First-principles data

According to optB88-vdW//rev-vdW-DF2, CCHCHCHC adsorbed on Ir(111) precovered with 3.9 N per nm² (1.03 nm² cell) (remark: the same calculation in rev-vdW-DF2 missed its lab check on clean surfaces) has a ΔE$_{form}$ (ref. CH$_{4}$(g) and H$_{2}$(g)) of 5.27 eV and an adsorption energy penalty vs. the clean surface (positive = weaker binding) of 0.79 eV.

According to r2SCAN meta-GGA, an interstitial nitrogen atom in cubic diamond (C) (charge 0, C2v symmetry, atom: the defect's N, with 3 C as neighbours) has a maximum eigenvalue of the atom's 3×3 on-site Hessian block (all other atoms frozen) of 106.9 eV/Å², a self-force constant along the middle principal axis with the rest of the lattice frozen of 69.9 eV/Å² and a self-force constant along the softest principal axis with the rest of the lattice frozen of 11.3 eV/Å².

According to RPBE, P at the Rh(111)/TiN(001) coincidence interface (one solute atom per 1.00 nm², matched at 16:11 surface cells, rotated by 4.3°, TiN strained by 2.4% and -0.8%) (remark: not checked against measurements; an idealized interface, with no sites tried inside the TiN) has a solute segregation energy to the lowest-energy site from a substitutional site in bulk Rh (negative if bound) of -1.01 eV.

According to r2SCAN+rVV10, a 6-layer stack of BN in Ab Ca Ab Ca Ab Bc stacking (sites lettered from the bottom, anions in capitals) (remark: not checked against measurements) has a binding energy per interface between layers of 21.72 meV/Å².

At the r2SCAN on HSE06 geometries level, a pair made of silicon replacing hafnium and an interstitial copper atom in baddeleyite-type HfO$_{2}$ (charge +2, spin 1/2, about C1 symmetry, nucleus: O with 1 Cu at 1.92 Å and 3 Hf at 2.13 to 2.17 Å, 1.92 Å from the atom with the most spin) (remark: in a test radical the isotropic part was over 25% off the all-electron value) shows a ¹⁷O isotropic hyperfine coupling constant of -30.1 MHz and a ¹⁷O anisotropic HFCC A$_{aniso}$ (A∥ = A$_{iso}$ + 2A_aniso) of -15.3 MHz.

According to r2SCAN+rVV10, one K atom on suspended single-layer 1H-WSe$_{2}$ with two vertically aligned Se vacancies, one per face (where it lands) has a nearest-neighbor K–Se distance of 3.56 Å.

According to r2SCAN with half a core hole, an O atom (of a hydroxyl; neighbours Ga at 1.88 Å (which has 4 O), Zn at 2.17 Å (4 O); H at 0.972 Å; 0.97 Å from the defect) at interstitial H (charge +1; as a hydroxyl; nearest metals Ga at 2.4 Å, Zn at 2.7 Å, Zn at 2.9 Å, Zn at 2.9 Å and Ga at 3.1 Å) in InGaZnO$_{4}$ in a low-density amorphous state at 5.24 g/cm³ (remark: such values missed their lab check; a learned potential made the glass) has an oxygen K-edge absorption threshold shift ΔE relative to the same atom in the absence of the defect of 1.92 eV and a defect-induced shift of the same atom's O K-edge absorption centroid of 0.96 eV.

At the HSE06 on r2SCAN geometries level, an O atom (bonded to 1 In and 2 Ga; 3.80 Å from the defect) at an O vacancy (charge 0; the missing O was bonded to 1 In and 2 Ga; nearest metals Ga at 1.5 Å, In at 1.5 Å, Ga at 2.5 Å, Ga at 3.3 Å and In at 3.4 Å) in a-InGaO (In:Ga = 1:2) (remark: such values missed their lab check; a learned potential made the glass) shows a C_Q(¹⁷O) of 6.56 MHz.

At the PBE0-D3(BJ)//ωB97X-D3(BJ) level, the gas-phase ligand exchange V(N(CH3)2)4 + AlCl3 → V(N(CH3)2)3Cl + Al(N(CH3)2)Cl2 (remark: not checked against measurements) shows a molar reaction enthalpy Δ$_{r}$H at T = 298 K of -29.0 kJ/mol.

At the r2SCAN meta-GGA level, Ru at the coherent Σ3 (112)[1$\bar{1}$0] twin STGB of W (bcc) (substituting for W, 2.71 solute atoms per nm²) shows a nearest-neighbor Ru-W distance (shortest) of 2.68 Å, a Bader partial charge on the Ru solute of -0.74 e and an increase in normal expansion over the pure, solute-free grain boundary of -0.04 Å.

At the r2SCAN meta-GGA level, an O atom (bonded to 4 Zn; 2.57 Å from the defect) at an O vacancy holding one H (charge -1; as H on metal; the missing O was bonded to 1 Ga and 2 Zn; nearest metals Zn at 1.4 Å, Ga at 1.8 Å, Zn at 2.0 Å, Zn at 3.4 Å and In at 3.6 Å) in In-Ga-Zn oxide (amorphous, 1:1:4 metal atomic ratio) (remark: not checked against measurements; a learned potential made the glass; it may ionize in a larger cell; metals trap two of the electrons, and in HSE06 such forms are almost never as stable as charge +1; without the cell's charged background, about 0.2 eV higher per unit of positive charge; with the core hole its sign may differ) shows an initial-state O 1s core-level binding energy shift relative to the O average in the defect-free film of -0.18 eV and an initial-state contribution to the O 1s binding energy shift, referenced to the same atom with no defect present of -0.19 eV.

According to HISS, a Ga dangling bond (backed by three As) near the interface of HfO2 on GaAs(110) (1.0 Å into the GaAs from interface 2, the lower (110) face of GaAs against HfO2, total charge 0, reaction: Ga• + NH3 → Ga-NH2 + H) (remark: one path at one site in one model; the released atom ends up bonded, not free; not checked against measurements) has an E$_{TS}$ relative to neutral DB + NH$_{3}$(g) of 1.23 eV and an energy of the final state with respect to the neutral dangling bond plus free NH$_{3}$ of 0.11 eV.

According to RPBE//rev-vdW-DF2, Ta(NH$_{2}$)I$_{5}$* dissociation to Ta(NH$_{2}$)I$_{4}$* + I* over ε-TaN(10$\bar{1}$1) with N termination (remark: no saddle, as the path falls straight to the products) has a maximum energy along the proposed reaction path, relative to the adsorbed reactant of 0.00 eV.

According to r2SCAN+rVV10 on r2SCAN geometries, (0001) cleavage of VSi$_{2}$ (P6$_{2}$22, hexagonal) (C40 structure, cut between atomic planes 2.11 Å apart, with V and Si outermost on both sides) (remark: not checked against measurements; r2SCAN probably overstates the clean faces' magnetism) has a relaxed cleavage energy (sum over both faces, 1×1 cell) of 4.68 J/m^2, an unrelaxed work of separation (both surfaces combined) of 4.79 J/m^2 and a rigid-block cohesive strength estimated at the separation of maximum traction in r2SCAN of 40.0 GPa.

At the HSE06+D3(BJ)//r2SCAN+rVV10 level, Co_4 cluster on the clean AlN(10$\bar{1}$0) surface (unreacted with the surface) (remark: the same calculation in r2SCAN+rVV10 missed its lab check; the program warned about an electronic state) shows a flat-lying to heaped or upright conversion energy of 0.51 eV.

According to HSE06 on r2SCAN geometries, an O atom (bonded to 3 Ga; 3.64 Å from the defect) at interstitial H (charge -1; as H on metal; nearest metals Ga at 1.6 Å, Ga at 2.8 Å, Ga at 2.9 Å, Ga at 3.0 Å and Ga at 3.2 Å) in a-Ga$_{2}$O$_{3}$ (remark: such values missed their lab check; a learned potential made the glass; usually not the lowest form at this charge) has a C_Q(¹⁷O) of 6.34 MHz.